First-principles data

Cr3 Ge1 N1 (P$\bar{4}$2$_{1}$m, No. 113)
functional: r2SCAN+rVV10
calculated density: 6.49 g/cm3
energy above the convex hull of competing phases: 39 meV per atom
cohesion energy: 4.37 eV per atom
N(E$_{F}$): 0.47 per eV per atom

H1 I1 Sr1 (P4/nmm, No. 129)
functional: r²SCAN
calculated density: 4.36 g/cm3
energy above the convex hull of competing phases: -41 meV per atom
cohesion energy: 3.16 eV per atom
experimental value: density 4.43 g/cm³ (PbClF type, 298 K)

F6 Pb1 Pt1 (R$\bar{3}$m, No. 166)
functional: HSE
V/N: 14 Å³ per atom

Fe1 Mo2 O8 Rb1 (P$\bar{3}$, No. 147)
functional: r2SCAN+U
calculated density: 3.72 g/cm3